- LiBiMnBr6 in P-31c, No. 163: HSE theoretical band-gap energy 4.1 eV
- CaGe(PO4)2 in C2/c, No. 15: r²SCAN size of the Ge NMR quadrupolar coupling CQ 25.7 MHz, Ge NQR frequency ν_NQR (highest line) 4.17 MHz, Vzz(P) -3.12 ×10²¹ V/m², asymmetry parameter of the electric field gradient at P 0.13
- Pd2Pt3Ga in C2/m, No. 12: r²SCAN theoretical band-gap energy 0.0 eV
- Ca2Pd2ZnAl in Ibam, No. 72: r²SCAN resistivity–mean free path product along the worst axis 40.0 ×10⁻¹⁶ Ω m²
- WMo3 in Cmmm: r²SCAN PDOS(EF) of tungsten 5d orbitals per eV per atom of W 0.37, PDOS(EF) of molybdenum 4d orbitals per eV per atom of Mo 0.47
- BaPtIn in C2/m, No. 12: r²SCAN elastic stiffness C44 18.7 GPa, elastic stiffness C55 14.5 GPa, elastic stiffness C66 30.3 GPa, elastic stiffness C15 6.2 GPa, elastic stiffness C25 8.4 GPa, elastic stiffness C35 -10.7 GPa
- LaZnInSe3 in P21/m, No. 11: HSE theoretical smallest direct gap 2.20 eV, bandgap calculated with spin–orbit coupling (SOC) 2.01 eV
- Cs3MnF6 in I4/mmm, No. 139: r2SCAN+U mean atomic volume 21 Å³ per atom